Calculated properties

| Compound | Space group | Method | Remark | Magnetic moment [μB per atom] | observed |
|---|---|---|---|---|---|
| imiterite (Ag2HgS2) | P21/c | DFT-r2SCAN | - | 0.00 | - |
| Tb5Tl3 | I4/mcm | DFT-r2SCAN | 4f moments left out | 0.14 | - |
| Cs2Pt3Se4 | Fmmm, no. 69 | DFT-r2SCAN | - | 0.00 | - |
| ScMgNb | P4/nmm, no. 129 | DFT-r2SCAN | - | 0.00 | - |
| wurtzite HgSe | - | r2SCAN+rVV10 | - | 0.00 | - |
| Sc4NS3 | Cmmm, no. 65 | DFT-r2SCAN | - | 0.00 | - |
| Rb4NaNb5O15 | Pm | HSEsol | - | 0.00 | - |
| ZnInGaSe4 | I-4, no. 82 | r2SCANh | - | 0.00 | - |
| Sr2GeSe2S2 | Ama2, no. 40 | DFT-r2SCAN | - | 0.00 | - |
| spinel CoCr2O4 | Fd-3m, no. 227 | r2SCANh | - | 0.43 | saturation moment per atom 0.0257 μB (spinel, 4 K) |
| Ba10(PO4)6S | P-3, no. 147 | DFT-r2SCAN | - | 0.00 | - |
| InGeTe3 | R-3, no. 148 | DFT-r2SCAN | - | 0.00 | - |